1. La2Cu2O5 (space group Pbam): r²SCAN+U calculated smallest direct band-gap energy E_g,dir 1.79 eV
2. Zr2Co2In (space group P4/mbm), (310) surface: r2SCAN specific surface energy 1.8 J m⁻²